First-principles data

Q: What does DD-RSH-CAM give for a Nb$_{\mathrm{Si}}$ center in zircon-type HfSiO$_{4}$?
A: The distance from the Nb atom to its nearest neighbour, O (charge +1) is 1.79 Å, the displacement of the Nb atom from the lattice site (charge +1) is 0.00 Å, the distance from the Nb atom to its nearest neighbour, O (charge 0) is 1.86 Å, the displacement of the Nb atom from the lattice site (charge 0) is 0.00 Å, the distance from the Nb atom to its nearest neighbour, O (charge -1) is 1.92 Å and the displacement of the Nb atom from the lattice site (charge -1) is 0.00 Å.